r2SCAN-L predicts that the (001) surface of CaZnP (space group C2/m) (6.3 Å film) has an electron affinity (EA) of 1.93 eV. GGA-PBEsol gives the (010) surface of monoclinic LuBiO4 (space group C2/c) (film 10.9 angstroms in thickness) an electron affinity (EA) of 6.33 eV. LDA gives the (100) surface of orthorhombic Ga5NP4 (space group Imm2) (film 7.4 angstroms in thickness) an electron affinity (EA) of 4.08 eV. TASK predicts that the (100) surface of monoclinic ordered Sc0.4In0.2Ga0.4N (space group C2/m) (film 10.4 angstroms in thickness) has an electron affinity (EA) of 3.66 eV. GAM gives a 2D slab of monoclinic ordered HfS1.5Se0.5 (space group Pm) (3-layer-thick film) (remark: doubtful) an electron affinity (EA) of 4.88 eV. HSE06 gives the (110) surface of monoclinic La3AgO6 (space group P2/m) (film 6.4 angstroms in thickness) an electron affinity (EA) of 3.49 eV. GGA-PBEsol predicts that the (010) surface of ZnInNO (space group Pmc21) (5.8 Å film) (remark: doubtful: the cells may differ in a second way, such as a distortion that only some of them made, so their differences needn't come from the stated change) has an electron affinity (EA) of 4.69 eV. HISS predicts that the (11-20) surface of hexagonal LiAgC2 (space group P-6m2) (film 3.8 angstroms in thickness) has an electron affinity (EA) of 3.20 eV.